Within LAK, Mg4CuZn (I422) is found to have an electronic DOS in a window of about ±0.4 eV centered on the Fermi energy of 0.323 states/eV per atom.
A15 Nb3Pt (Pm-3n) was studied in LAK, where its electronic DOS in a window of about ±0.4 eV centered on the Fermi energy equals 1.072 states/eV per atom.
BaTeSe2 (P4mm) was studied in HSE12s, where its electronic DOS in a window of about ±0.4 eV centered on the Fermi energy equals 0.128 states/eV per atom.
La3SbBiAs (C2/c) was studied in LDA, where its electronic DOS in a window of about ±0.4 eV centered on the Fermi energy equals 0.207 states/eV per atom.
Within vdW-DF3-opt1, CoRh3Si8 (P422) is found to have an electronic DOS in a window of about ±0.4 eV centered on the Fermi energy of 0.326 states/eV per atom and a ΔH_mix relative to CoSi2 (I4/mcm) and RhSi2 (I4/mcm) of 16.71 meV per atom.
Ti3Ni2Ga (P4/mmm) was studied in LDA, where its electronic DOS in a window of about ±0.4 eV centered on the Fermi energy equals 1.088 states/eV per atom.
Within WC, Ba2Sr2ZnAu (P-4m2) is found to have an electronic DOS in a window of about ±0.4 eV centered on the Fermi energy of 1.168 states/eV per atom and a ΔH_mix relative to Sr4ZnAu (P4/mmm) and Ba4ZnAu (P4/mmm) of -25.97 meV per atom.
TiPdSi (P-6m2) (lattice parameters set to ScPdSi values) was studied in LDA (VWN), where its electronic DOS in a window of about ±0.4 eV centered on the Fermi energy equals 0.735 states/eV per atom.